Computed values

## silicon carbodiimide nitride (Si2CN4) (Aea2), interstitial tungsten
r²SCAN with HSE06 band edges results
remark: a lower state may be missing; such peaks were too low in GaN
PL peak position for radiative electron capture by the +1 charge state: 2.48 eV